1. SrCaRu2O6 (space group #44): DFT-LDA D(E) averaged from about 0.2 eV below to about 0.2 eV above EF 0.858 states/eV per atom, spin polarisation near the Fermi level 2.56 %, largest atomic spin magnetic moment 0.335 μ_B
2. WMoSTe3 (space group #156): PBE0 computed band gap 1.47 eV
3. Mg2CdZnO4 (space group #123): DFT-LDA (remark: doubtful: the gap is so narrow that the bands may be inverted) direction-averaged hole mass mh (harmonic mean) 0.636 m0
4. V2MoReS8, freestanding sheet, +4.5% uniaxial strain in its plane, at right angles to a shortest lattice vector: r2SCAN meta-GGA work function φ 5.91 eV